Computed values

orthorhombic RbPtNpS3 (rubidium platinum neptunium sulfide) in Cmcm by r²SCAN+rVV10 → V/N 24.2 Å³/atom
tetragonal La2Pt4Al3Ge (lanthanum platinum aluminum germanide) in P-4m2 by r2SCAN → Im ε_inter at ħω = 0.5 eV 67, Im ε_inter at ħω = 0.75 eV 57, Im ε_inter at ħω = 1 eV 35, Im ε_inter at ħω = 1.25 eV 28, Im ε_inter at ħω = 1.5 eV 19, Im ε_inter at ħω = 2 eV 12
monoclinic C4H20MnN4Te2 in C2/c by r²SCAN+rVV10 → electron effective mass in a direction tilted 5 degrees from the c axis 4.7 m_e, me* along b 5.0 m_e, conduction-band effective mass 5° off the bc-plane normal 30 m_e
monoclinic SrCaPb2Cl8 (strontium calcium lead chloride) in P2/m by r²SCAN+rVV10 → hole eff. mass (18° from ab-plane normal) 0.91 m_e, mh at 18° to [100] 2.4 m_e, hole effective mass along the b axis 4.4 m_e
hexagonal intermetallic SrCo2Ga in P6_3/mmc by r2SCAN → calculated band gap Eg 0.00 eV
tetragonal Mn2NiZnN (manganese nickel zinc nitride) in P4/mmm by r2SCAN → principal EFG component Vzz at the N site 1.85 ×10²¹ V/m², EFG asymmetry (N) 0.82, unsigned quadrupole coupling constant (QCC) of N 0.914 MHz, maximum nitrogen nuclear quadrupole resonance (NQR) frequency 0.873 MHz
monoclinic intermetallic Cu3Ag in C2/m by r2SCAN → bulk modulus K 142 GPa
monoclinic EuCmZrVO6 in Cm by r²SCAN+U → calculated Eg (insulating spin channel) 3.79 eV
orthorhombic YCuOS in Pmmn by r2SCAN → principal EFG component Vzz at the O site -0.92 ×10²¹ V/m², EFG asymmetry (O) 0.45, unsigned quadrupole coupling constant (QCC) of O 0.570 MHz, maximum oxygen nuclear quadrupole resonance (NQR) frequency 0.165 MHz, principal EFG component Vzz at the S site 1.15 ×10²¹ V/m², EFG asymmetry (S) 0.42
triclinic C24H31KN4O16 in P-1 by r²SCAN+rVV10 shifted to the HSE06 gap → E_onset (direct absorption, α = 1/μm) 3.31 eV, calculated absorption onset relative to the band gap 0.05 eV, E_onset (direct absorption, α = 10/μm) 3.39 eV, direct absorption coefficient at 589 nm 0.00 per μm, theoretical maximum power conversion efficiency of a 0.5 μm thick solar cell from direct absorption 2.2 %
triclinic Ca2As2O7 in P-1 by r2SCAN → V/N 13.0 Å³/atom
C16H12 in P21/c by r²SCAN+rVV10 → effective hole mass along a direction tilted 3° from the normal to the b–c plane 2.7 m_e, hole effective mass along the b axis 4.5 m_e, effective hole mass along a direction tilted 3° from the c axis 20 m_e
monoclinic Cu3InTiTe4 (copper indium titanium telluride) in P2_1/m by r²SCAN+rVV10 → electron occupation of the 3d subshell per copper atom 9.8, VBM-referenced center of mass of the occupied Cu 3d partial DOS -2.76 eV, electron occupation of the 5s subshell per indium atom 1.9, VBM-referenced center of mass of the occupied In 5s partial DOS -4.08 eV, electron occupation of the 5p subshell per indium atom 1.0, electron occupation of the 3d subshell per titanium atom 2.9
orthorhombic La2AuInSe5 (lanthanum gold indium selenide) in Cmc2_1 by r²SCAN+rVV10 → average Bader volume of La 21.9 Å^3, average Bader volume of Au 24.0 Å^3, average Bader volume of In 18.2 Å^3, average Bader volume of Se 29.7 Å^3
CaPdSi in Pnma by r2SCAN → ħω_p (intraband, unscreened) 4.12 eV, lowest principal unscreened plasma frequency 3.50 eV, lowest plasmon energy ħω_pl 2.25 eV, transparency window width above the plasmon energy 0.00 eV, plasmonic quality factor −ε1/ε2 at 633 nm 0.54, solar absorptance at zero transmittance 41 %
tetragonal intermetallic TiMoGa in I4/mmm by r2SCAN → real part of the dielectric function at 633 nm -0.87, imaginary part of the dielectric function at 633 nm 26
TlCuHfSe3 in Cmcm by r2SCAN → Pugh's ratio B/G 1.75, P-wave velocity VP 3.05 km s⁻¹, sound velocity vT (shear mode) 1.74 km s⁻¹, mean sound speed 1.93 km s⁻¹, θ_Debye 200 K, κ_min 0.44 W m⁻¹ K⁻¹
monoclinic In2ThCl6 (indium thorium chloride) in P2_1/c by r²SCAN+rVV10 → calculated minimum vertical band gap in the presence of SOC 3.53 eV
Ca2LuReO6 in P21/c by r2SCAN → average Bader volume of Ca 11.8 Å^3, average Bader volume of Lu 11.4 Å^3, average Bader volume of Re 10.3 Å^3, average Bader volume of O 13.4 Å^3
Cr3Si-type Mo3Si by r2SCAN → ħω_p (intraband, unscreened) 5.86 eV, solar absorptance at zero transmittance 37 %, VLT (10 nm film) 13 %, average interband contribution to Im(ε) in the 800–2500 nm range 39
Ba2CeSnO6 in Fm-3m by r2SCAN → E_form -2.97 eV/atom
monoclinic Cu2ZrTeSeS in C2/m by r2SCAN → VBM-referenced center of mass of the occupied Te 5p partial DOS -2.93 eV, electron occupation of the 4p subshell per selenium atom 4.8, VBM-referenced center of mass of the occupied Se 4p partial DOS -4.04 eV, electron occupation of the 3p subshell per sulfur atom 4.7, VBM-referenced center of mass of the occupied S 3p partial DOS -4.27 eV
hexagonal intermetallic BaAg6Sn4 in P-6m2 by r2SCAN → DOS at EF 0.42 per eV per atom
MgAgGa in P-62m by r2SCAN → DOS at EF 0.27 per eV per atom
β-K2SO4-type Ba2SiO4 by r2SCAN → electron effective mass for density of states calculations 0.74 m_e, conduction band effective density of states Nc at room temperature 1.6e+19 cm^-3, energy separation to the next conduction band 0.17 eV, effective mass of holes 3.9 m_e, valence band DOS mass 9.3 m_e, valence band effective density of states Nv at room temperature 7.2e+20 cm^-3
Sc2IrPtAl4 in Amm2 by r2SCAN → DOS at the Fermi level (SOC included) 0.49 per eV per atom, E_coh (SOC) 5.21 eV/atom
rhombohedral NaY2TaO6 (sodium yttrium tantalum oxide) in R3 by r2SCAN → principal EFG component Vzz at the Na site 0.92 ×10²¹ V/m², EFG asymmetry (Na) 0.00, unsigned quadrupole coupling constant (QCC) of Na 2.32 MHz, maximum sodium nuclear quadrupole resonance (NQR) frequency 1.16 MHz, principal EFG component Vzz at the Ta site 6.15 ×10²¹ V/m², EFG asymmetry (Ta) 0.00
orthorhombic intermetallic Hf6NiIr5 in Immm by r2SCAN → Im ε_inter at ħω = 0.5 eV 83, Im ε_inter at ħω = 0.75 eV 74, Im ε_inter at ħω = 1 eV 43, Im ε_inter at ħω = 1.25 eV 22, Im ε_inter at ħω = 1.5 eV 14, Im ε_inter at ħω = 2 eV 11
orthorhombic Al4GeS7 in Pmn2_1 by r2SCAN → average Al Bader charge 2.35 e, average Ge Bader charge 1.02 e, average S Bader charge -1.49 e
MnSe5 in P2/m by r²SCAN+rVV10 → average Bader volume of Mn 10.3 Å^3, average Bader volume of Se 25.1 Å^3
tetragonal SrLaCoO4 (strontium lanthanum cobalt oxide) in I4mm by HSE06 → calculated band gap Eg 2.72 eV
SrYbZn2O2S2 in P3m1 by r2SCAN → E_form -2.05 eV/atom